Calculated properties

[r2SCAN+D3(BJ)] BiAsSb2S6 in Cm, #8: mean separation ⟨d⟩ between bismuth and its 3 closest neighbors = 2.593 angstrom, mean separation ⟨d⟩ between arsenic and its 3 closest neighbors = 2.351 angstrom